Simulation summary

MnRh intermetallic (space group Pm-3m) by LDA (remark: doubtful: the run may have ended in a false, metastable or unconverged electronic or spin state) => electronic DOS in a window of about ±0.2 eV centered on the Fermi energy 3.427 states/eV per atom, mean Fermi velocity ⟨vF⟩ 1.803 10⁵ m/s, largest atomic spin magnetic moment 0.000 μ_B; vs experiment: MnRh (tetragonal CuAu (L1_0) type, P4/mmm): ordered moment 2.3 μB (for Mn, 77 K, neutron diffraction)
Au2Ni3Sn2 intermetallic (space group Cm) by LDA => electronic DOS in a window of about ±0.2 eV centered on the Fermi energy 0.596 states/eV per atom
Ge3C (space group P6_3mc) by GFN1-xTB (tight binding) => electronic DOS in a window of about ±0.2 eV centered on the Fermi energy 0.123 states/eV per atom
tungsten titanium carbide WTi4C5 (space group R-3m) by PW91 => electronic DOS in a window of about ±0.2 eV centered on the Fermi energy 0.248 states/eV per atom
HfNb3Si3Ge (space group Pm) by GGA-PBE => electronic DOS in a window of about ±0.2 eV centered on the Fermi energy 0.573 states/eV per atom
ZrVS2Se2 (space group P3m1) by LDA => electronic DOS in a window of about ±0.2 eV centered on the Fermi energy 0.393 states/eV per atom, electron spin polarization in an energy window around EF 50.78 %, largest atomic spin magnetic moment 1.008 μ_B
Ti3Zn5 intermetallic (space group P4/mmm) by r²SCAN+rVV10 => electronic DOS in a window of about ±0.2 eV centered on the Fermi energy 0.379 states/eV per atom, electron spin polarization in an energy window around EF 7.93 %
white tin (Sn) by GGA-PBE => electronic DOS in a window of about ±0.2 eV centered on the Fermi energy 0.505 states/eV per atom, mean Fermi velocity ⟨vF⟩ 12.30 10⁵ m/s
Ga2InSb2As (space group P3m1) by SCAN => electronic DOS in a window of about ±0.2 eV centered on the Fermi energy 0.074 states/eV per atom
MoC (space group P63/mmc) by GGA-PBEsol => electronic DOS in a window of about ±0.2 eV centered on the Fermi energy 0.378 states/eV per atom, mean Fermi velocity ⟨vF⟩ 3.637 10⁵ m/s
HfVSe4 (space group P2/m), -1.5% biaxial strain in the (100) plane by PBE+D3(BJ) (remark: doubtful: the average over energy may be far from the value at the Fermi level itself, and can even change the other way) => electronic DOS in a window of about ±0.2 eV centered on the Fermi energy 0.451 states/eV per atom, electron spin polarization in an energy window around EF 61.93 %
tantalum phosphide TaP (space group P-6m2) by GGA-PBE => electronic DOS in a window of about ±0.2 eV centered on the Fermi energy 0.151 states/eV per atom, mean Fermi velocity ⟨vF⟩ 4.094 10⁵ m/s
alpha-Ta by LAK => electronic DOS in a window of about ±0.2 eV centered on the Fermi energy 1.251 states/eV per atom, mean Fermi velocity ⟨vF⟩ 5.824 10⁵ m/s
ordered W0.5Mo0.5N (space group P-3m1), 16 GPa by r²SCAN => electronic DOS in a window of about ±0.2 eV centered on the Fermi energy 0.404 states/eV per atom, mean Fermi velocity ⟨vF⟩ 7.955 10⁵ m/s
niobium molybdenum sulfide NbMoS4 (space group P2/m) by GFN1-xTB (tight binding) => electronic DOS in a window of about ±0.2 eV centered on the Fermi energy 0.751 states/eV per atom
ruthenium platinum titanium silicide Ru3PtTiSi5 (space group P4mm), lattice fixed to that of Ru3PtNiSi5 by GGA-PBE => electronic DOS in a window of about ±0.2 eV centered on the Fermi energy 0.313 states/eV per atom
BaCaPd4Sb4 (space group I4/mmm) by r²SCAN => electronic DOS in a window of about ±0.2 eV centered on the Fermi energy 0.325 states/eV per atom
GaSbTe3, two-dimensional (2D) nanosheet by LDA => electronic DOS in a window of about ±0.2 eV centered on the Fermi energy 0.361 states/eV per atom
FeCoNi2 intermetallic (space group Pmm2), under uniaxial strain of +0.5% in the [001] direction by optB86b-vdW => electronic DOS in a window of about ±0.2 eV centered on the Fermi energy 1.040 states/eV per atom, mean Fermi velocity ⟨vF⟩ 2.604 10⁵ m/s, electron spin polarization in an energy window around EF -67.68 %, largest atomic spin magnetic moment 2.576 μ_B, strain energy Es 0.199 meV/atom, σ (uniaxial, tension positive) 1.118 GPa
AuBi3 intermetallic (space group Pm-3m) by LDA (remark: doubtful) => electronic DOS in a window of about ±0.2 eV centered on the Fermi energy 0.536 states/eV per atom, mean Fermi velocity ⟨vF⟩ 5.717 10⁵ m/s, total energy with respect to the Fm-3m structure -1.90 meV/atom
TaMoC2 (space group P-6m2) by LAK => electronic DOS in a window of about ±0.2 eV centered on the Fermi energy 0.443 states/eV per atom, mean Fermi velocity ⟨vF⟩ 5.748 10⁵ m/s
SbNbSe4, two-dimensional (2D) nanosheet, +3% in-plane biaxial strain by RPBE => electronic DOS in a window of about ±0.2 eV centered on the Fermi energy 0.181 states/eV per atom
WVS3Se (space group P3m1), +1.6% biaxial strain in the (0001) plane by optB88-vdW => electronic DOS in a window of about ±0.2 eV centered on the Fermi energy 0.262 states/eV per atom, electron spin polarization in an energy window around EF -42.72 %, largest atomic spin magnetic moment 0.770 μ_B
hexagonal close-packed Ti, +1.5% biaxial (0001) strain at constant perpendicular cell length by r²SCAN => electronic DOS in a window of about ±0.2 eV centered on the Fermi energy 0.928 states/eV per atom, mean Fermi velocity ⟨vF⟩ 3.125 10⁵ m/s, strain energy Es 6.597 meV/atom, mean in-plane stress σ∥ (positive = tensile) 3.933 GPa
TaNbMo3 intermetallic (space group R3m), under uniaxial strain of +3.6% in the [1-100] direction by PBE+SOC => electronic DOS in a window of about ±0.2 eV centered on the Fermi energy 0.558 states/eV per atom
Zr4CN3 (space group Pmmm) by GGA-PBE => electronic DOS in a window of about ±0.2 eV centered on the Fermi energy 0.314 states/eV per atom
platinum cobalt silicide PtCoSi4 (space group R-3m) by LDA => electronic DOS in a window of about ±0.2 eV centered on the Fermi energy 0.201 states/eV per atom
Au4InAg intermetallic (space group R3), +2% biaxial (0001) strain at constant perpendicular cell length by GGA-PBEsol => electronic DOS in a window of about ±0.2 eV centered on the Fermi energy 0.320 states/eV per atom, mean in-plane stress σ∥ (positive = tensile) 5.589 GPa
MgTaInC (space group P-6m2) by GGA-PBEsol => electronic DOS in a window of about ±0.2 eV centered on the Fermi energy 0.502 states/eV per atom
CsYAg8 intermetallic (space group C2/m) by r²SCAN+SOC (remark: doubtful) => electronic DOS in a window of about ±0.2 eV centered on the Fermi energy 0.344 states/eV per atom
simple cubic Ge (space group Pm-3m) by GFN1-xTB (tight binding) => electronic DOS in a window of about ±0.2 eV centered on the Fermi energy 0.518 states/eV per atom, mean Fermi velocity ⟨vF⟩ 12.21 10⁵ m/s, G_VRH 28.68 GPa, VRH Young's modulus 78.51 GPa, C11 150.8 GPa, C12 74.26 GPa; vs experiment: Ge (Fd-3m): shear modulus 52 GPa (300 K), Young's modulus 132 GPa
bismuth ruthenium iron oxide Bi2RuFeO6 (space group C2/m), 3 GPa by r²SCAN+rVV10 => electronic DOS in a window of about ±0.2 eV centered on the Fermi energy 0.306 states/eV per atom, electron spin polarization in an energy window around EF -84.14 %, largest atomic spin magnetic moment 3.995 μ_B